First-principles data

When the gas-phase dissociative electron attachment e⁻ + Ti(iPr)Cl3 → TiCl3⁻ + iPr is calculated with PBE0-D3(BJ)//ωB97X-D3(BJ) (remark: not checked against measurements), the 0 K thermochemical limit for the reaction is -0.11 eV.

When gaseous Mo(SiH3O)2Br2 is calculated with r²SCAN-D4//ωB97X-D3(BJ) (remark: the singlet is spin-contaminated, so the true gap may be twice this), the singlet–triplet splitting E(S) − E(T) is 39.5 kJ/mol.

We ran ωB97M-V/SMD//B3LYP-D4 on the aqueous cleavage of the Si-Si bond of Si(SiH3)2(OH)-SiH3 (a cluster model of silicon) by water (6 further explicit waters, in pure water, an alternative to the lowest path found, associative path) (remark: this method missed its lab check) and found that its Gibbs free energy barrier at 25 °C (largest rise from the reactants or any preceding minimum) is 102.7 kJ/mol.

We ran HISS on C on Si's site next to a vacancy of Si in zinc-blende SiGe (F-43m) (an ordered alloy, net spin 1 μB at charge -1 and 0 μB at charge -2) (remark: the spin is unsure; the same atoms are lower as another defect; a lower electronic state was found; a real capture probably passes through an excited state; from an extrapolated curve; such barriers missed their lab check, and real ones can be far lower) and found that its classical electron trapping barrier from configuration-coordinate potential energy curves, defect charge -1 before capture is 0.00 eV.

We ran scalar-relativistic LDA on the isolated neutral S–Ba diatomic system (lowest electronic state found, head-on collision, by centre-of-mass energy) (remark: not checked against measurements) and found that its minimum approach distance at an energy of 1 eV is 1.844 Å, its minimum approach distance at an energy of 3 eV is 1.781 Å, its minimum approach distance at an energy of 10 eV is 1.630 Å, its minimum approach distance at an energy of 30 eV is 1.413 Å, its minimum approach distance at an energy of 100 eV is 1.128 Å and its minimum approach distance at an energy of 300 eV is 0.840 Å.

When an F atom (in HF, which has no bond to the surface; bonded to H; donating an H bond to O) of reacted ClF3 (split into Cl (on Ti), 2 × F (on Ti) and HF (with H from the slab, with no bond to the surface)) on TiN(111), with a full layer of O in the places of the next N, and H on one O in three (coverage 1.08 per nm²) is calculated with RPBE ΔSCF on r²SCAN+rVV10 geometries (remark: not checked against measurements; an idealized termination; other products may be lower), the F 1s XPS chemical shift (work function of the adsorbate-free surface added) from the average of the chemically distinct F atoms bonded to Cl in gas-phase ClF3 is -4.06 eV.

We ran r²SCAN+rVV10 on 3-layer WSe2 with AbA BcB CaC stacking (sites lettered from the bottom, anions in capitals, in an applied vertical field D/ε0, positive upward, atoms held fixed) (remark: not checked against measurements) and found that its frozen-ion polarizability normal to the layers per area divided by the vacuum permittivity ε_0 (slope of potential jump vs. field) is 16.64 Å.

We ran PBE0-D3(BJ) on a saddle from the learned potential OrbMol-v2 on the gas-phase abstraction NbI5 + H → NbI4 + HI (remark: not checked against measurements; DFT didn't confirm this saddle) and found that its doublet transition-state energy without ZPE, relative to the free reactants is 3.8 kJ/mol.